DFT results

Task: estimate the transition-state theory on rev-vdW-DF2//r2SCAN+rVV10 (no better than guessing on published processes) result for the initial uptake of bis(ethylcyclopentadienyl)ruthenium after the inhibitor bis(dimethylamino)dimethylsilane (100 Pa; a layer with a one-molecule gap in each cell wherever it stays, which leaves SiOCH with none) on TiN(111), with a full layer of O in the places of the next N, and H on one O in three versus methylated amorphous SiO2 (a model of SiOCH), with 2.8 Si-CH3 and 1.4 OH per nm² (precursor pressure of 10 Pa) (remark: this method missed its lab check on sticking probabilities; first steps on ideal surfaces, not a film's selectivity; one patch of a glass that a learned potential made; the slab may have a lower form; this approach missed its lab check on selectivity; uptake on SiOCH may be too high; uptake on oxidised TiN is rough).
Answer: log10 of the uptake rate on oxidised TiN over that on SiOCH (250 °C) 2.3 and log10 of the uptake rate on oxidised TiN over that on SiOCH (350 °C) 1.3